Calculated properties

- ClCsMo2O8Th (P21/c, #14): r2SCAN ΔHf -2.64 eV atom⁻¹
- GeNi6Sb (Pmm2, #25): r2SCAN ΔHf -0.14 eV atom⁻¹
- TiP2 (P4/nmm): r2SCAN ΔHf -0.84 eV atom⁻¹
- Hf2Mn3Al (R-3m): r2SCAN ΔHf -0.28 eV atom⁻¹
- Ag3ClF2 (Pmmn, #59): r2SCAN ΔHf -0.98 eV atom⁻¹
- CrNa2S4U (P2/m, #10): r2SCAN ΔHf -1.47 eV atom⁻¹
- Mn2Na2Te6V (C2/m, #12): r2SCAN+rVV10 ΔHf -0.64 eV atom⁻¹
- As2GeLa4Te (P2/m, #10): r2SCAN+rVV10 ΔHf -1.64 eV atom⁻¹
- C20H13I (R-3, #148): r2SCAN+rVV10 ΔHf 0.05 eV atom⁻¹
- rock-salt PPa: r2SCAN ΔHf -1.46 eV atom⁻¹
- Cu5Pt6Si (Immm, #71): r2SCAN ΔHf -0.33 eV atom⁻¹
- C2Sc3Sn2Ti (P3m1, #156): r2SCAN ΔHf -0.78 eV atom⁻¹